At the r2SCAN meta-GGA level, heavily zinc-doped GaSb (F-43m, 1.1×10²¹ dopant atoms/cm³ on 6.25% of the gallium sites) (periodic neutral dopants, pristine r2SCAN+rVV10 cell) (remark: the same calculation in HSE06 missed its lab check) shows a Δm*<sub>opt</sub>/m*<sub>opt</sub> due to SOC (undoped host, rigid bands, same p) of 29 %.
At the r2SCAN meta-GGA level, InSb (space group F-43m) doped with 9.0×10²⁰ cm⁻³ C occupying 6.25% of the Sb sublattice (periodic neutral dopants, pristine r2SCAN+rVV10 cell) (remark: the same calculation in HSE06 missed its lab check) shows a Δm*<sub>opt</sub>/m*<sub>opt</sub> due to SOC (undoped host, rigid bands, same p) of 28 %.
At the r2SCAN meta-GGA level, Ia-3 In<sub>2</sub>O<sub>3</sub> with 9.5×10²⁰ Se atoms/cm³ occupying 3.12% of the In positions (neutral charge state, periodic dopant images, 6 O nearest neighbours, cell held at the pristine r2SCAN lattice, site symmetry 1) (remark: the same calculation in HSE06 missed its lab check; another form is close in energy, and other methods may prefer it) shows a change in the electron optical mass on including SOC (rigid bands of the undoped host filled with as many electrons) of 0.0 %.
According to r2SCAN meta-GGA, the P-4m2 phase of GaAlAs<sub>2</sub> with sulfur substituted for 3.12% of its arsenic atoms (6.8×10²⁰ dopants per cm³) (ordered alloy phase, periodic dopants in the neutral charge state, lattice vectors of the r2SCAN-relaxed undoped host) (remark: the same calculation in HSE06 missed its lab check) has a change in the electron optical mass on including SOC (rigid bands of the undoped host filled with as many electrons) of 0.0 %.
According to r2SCAN meta-GGA, In2O3 (Ia-3) with Ce on 6.25% of the In sites (1.9×10²¹ cm⁻³) (periodic array of neutral dopants, site beside 6 O, at the undoped r2SCAN lattice, site symmetry 2) (remark: the same calculation in HSE06 missed its lab check; another form is close in energy, and other methods may prefer it; dopant states pin the Fermi level, so the carrier count is an estimate) has a change in the electron optical mass on including SOC (rigid bands of the undoped host filled with as many electrons) of 0.0 %.
At the r2SCAN meta-GGA level, GaSb (space group F-43m) doped with 5.5×10²⁰ cm⁻³ Be occupying 3.12% of the Ga sublattice (periodic neutral dopants, pristine r2SCAN+rVV10 cell) (remark: the same calculation in HSE06 missed its lab check) shows a Δm*<sub>opt</sub>/m*<sub>opt</sub> due to SOC (undoped host, rigid bands, same p) of 27 %.